DFT-r2SCAN run on SrCaPd2Sn4 [Amm2] finished: ε1 at 633 nm = 2.7, ε″(633 nm) = 16
DFT-r2SCAN run on Ag5Al2Ga2 [C2/m, #12] finished: ε1 at 633 nm = -20, ε″(633 nm) = 23
DFT-r2SCAN run on Au3Sc [Pmmn, #59] finished: ε1 at 633 nm = -2.6, ε″(633 nm) = 15
DFT-r2SCAN run on AgGa5La6 [Immm, #71] finished: ε1 at 633 nm = -4.7, ε″(633 nm) = 23
DFT-r2SCAN run on Al3AuCo2Zr3 [P-62m, #189] finished: ε1 at 633 nm = 4.1, ε″(633 nm) = 29
DFT-r2SCAN run on LuPt2Cu3 [R3m] finished: ε1 at 633 nm = -5.3, ε″(633 nm) = 24
DFT-r2SCAN run on AuSn2Zn [R3m, #160] finished: ε1 at 633 nm = -20, ε″(633 nm) = 28
DFT-r2SCAN run on Hf4IrPt3 [Pmm2, #25] finished: ε1 at 633 nm = -0.16, ε″(633 nm) = 16
r²SCAN+rVV10 run on As3La6SeTe2 [C2/m, #12] finished: ε1 at 633 nm = 6.5, ε″(633 nm) = 1.4
DFT-r2SCAN run on Au4CuHf [C2/m, #12] finished: ε1 at 633 nm = 3.6, ε″(633 nm) = 12
DFT-r2SCAN run on Bi2Pd6Pt [C2/m, #12] finished: ε1 at 633 nm = -6.5, ε″(633 nm) = 22
DFT-r2SCAN run on CaGa2NiPd [I-4m2, #119] finished: ε1 at 633 nm = -8.3, ε″(633 nm) = 14